Calculated properties

compound & symmetry & method & shear modulus of elasticity [GPa] & elastic modulus [GPa] & Poisson ratio & density ρ [g/cm^3] & incompressibility K [GPa] & universal anisotropy index A^U & experimental value \\
\hline
Ba2O6SrW & #225 & DFT-r2SCAN & 45.8 & 121 & 0.33 & 6.68 & 116 & 2.3 & - \\
AgO2Pd & #47 & DFT-r2SCAN & 21.2 & 60.3 & 0.43 & 7.50 & 131 & 7.1 & - \\
CoPtRuTa & #47 & DFT-r2SCAN & 137 & 349 & 0.27 & 15.7 & 254 & 0.67 & - \\
berlinite (AlPO4) & P3121 & DFT-r2SCAN & 33.3 & 74.8 & 0.12 & 2.61 & 32.7 & 0.87 & shear modulus = 33.02 GPa (α-quartz type, 298 K, Hill average from single-crystal constants, ultrasonic pulse), Poisson's ratio = 0.09 (α-quartz type, 298 K, Hill average from single-crystal constants, ultrasonic pulse), density = 2.618 g/cm³ (berlinite, hexagonal, X-ray), bulk modulus = 36 GPa (berlinite, single crystal, isothermal, K' assumed 4, diamond anvil cell XRD) \\
Al9Y3Zn2 & #71 & DFT-r2SCAN & 51.7 & 128 & 0.24 & 4.03 & 82.2 & 0.23 & - \\
Co2CuY3 & #123 & DFT-r2SCAN & 42.4 & 107 & 0.26 & 6.21 & 74.4 & 0.05 & - \\
YCoNiGa2 & I-4m2 & DFT-r2SCAN & 44.3 & 117 & 0.32 & 7.09 & 109 & 0.18 & - \\
AlN2Sc3 & #194 & DFT-r2SCAN & 100 & 241 & 0.20 & 3.62 & 134 & 0.03 & - \\
Sc2RhIn & P4/mmm & DFT-r2SCAN & 37.2 & 98.7 & 0.33 & 6.52 & 93.9 & 1.3 & - \\
Ba2Ca3Pt2 & C2/m & DFT-r2SCAN & 11.2 & 28.4 & 0.27 & 5.45 & 16.4 & 2.5 & - \\
Ru4TaTi5 & #123 & DFT-r2SCAN & 104 & 268 & 0.29 & 9.13 & 209 & 0.23 & - \\
Sr2Ti6O11N2 & Cm & DFT-r2SCAN & 64.4 & 168 & 0.30 & 4.23 & 134 & 0.84 & - \\
Mo3PtTa4 & #47 & DFT-r2SCAN & 98.4 & 261 & 0.32 & 15.1 & 247 & 0.26 & - \\
PtSe4V & #8 & r²SCAN+rVV10 & 22.0 & 56.0 & 0.27 & 7.22 & 34.0 & 4.3 & - \\
B6Nb3W2 & #65 & DFT-r2SCAN & 210 & 514 & 0.23 & 10.3 & 312 & 0.13 & - \\
C4Y3 & #128 & DFT-r2SCAN & 75.2 & 187 & 0.24 & 4.96 & 120 & 0.23 & - \\
IrNi5Rh4 & #12 & DFT-r2SCAN & 115 & 298 & 0.29 & 12 & 239 & 0.53 & - \\
CaCu4Ga & #65 & DFT-r2SCAN & 44.4 & 116 & 0.31 & 6.60 & 98.5 & 0.11 & - \\
Rb2MnCl2F2 & I4/mmm & r²SCAN+U & 14.5 & 37.5 & 0.29 & 3.54 & 29.0 & 2.6 & - \\
CaIrLaO6 & #163 & DFT-r2SCAN & 41.4 & 110 & 0.33 & 5.90 & 102 & 0.85 & - \\
As2BaCu2La & #164 & DFT-r2SCAN & 45.1 & 112 & 0.24 & 6.59 & 72.4 & 0.09 & - \\
CsP7 & #57 & r²SCAN+rVV10 & 11.5 & 28.5 & 0.24 & 2.78 & 17.0 & 2.5 & - \\
GaLiO8W2 & #13 & DFT-r2SCAN & 58.0 & 148 & 0.28 & 7.39 & 107 & 0.77 & - \\
scandium metaphosphate & #9 & DFT-r2SCAN & 41.6 & 97.3 & 0.17 & 2.72 & 48.5 & 0.40 & ScP3O9 (I-43d): density = 2.53 g/cm³ (calculated from X-ray cell) \\